α-cristobalite SiO2(101) with 4.9 single silanols per nm², Sb atom (in C2H7NOSb; bonded to O and N, and to O of the surface) of the adsorbed product of the step O-Sb(NMe2)2* + H2O → O-Sb(NMe2)(OH)* + HNMe2 (earlier: Sb(NMe2)3 binds at O-H and loses NMe2 as HNMe2), coverage 0.61 per nm² by r²SCAN on r²SCAN+rVV10 geometries (remark: the product may have lower forms) => Bader charge of Sb (ground state) 1.82 e